Task: estimate the DFT (PBEsol) result for GeHf2O6 (space group C222, #21).
Answer: mass per unit volume 4.386 g/cc, ⟨dNN⟩ 1.840 angstrom, unit-cell parameter a 6.029 angstrom, lattice constant b 10.12 angstrom, c lattice constant 6.520 angstrom and mean Hf-site bond distance (CN = 4) 1.943 angstrom